DFT results

PBEsol gives F$_\text{B}$ in AlB2-type titanium diboride (1/16 substitution) a density of states N(E) averaged over approximately E$_F$ ± 0.4 eV of 0.233 states/eV per atom. PBEsol predicts that Hf$_2$AgCu [No. 99] has a density of states N(E) averaged over approximately E$_F$ ± 0.4 eV of 0.510 states/eV per atom. HSE06 predicts that IrPd$_3$In$_4$ [No. 123] has a density of states N(E) averaged over approximately E$_F$ ± 0.4 eV of 0.236 states/eV per atom. rev-vdW-DF2 gives neutral Va$_\text{Mg}$ (site 3 of 3) in SrMg$_6$Ga$_2$ [No. 123] (36-atom supercell) a density of states N(E) averaged over approximately E$_F$ ± 0.4 eV of 0.425 states/eV per atom.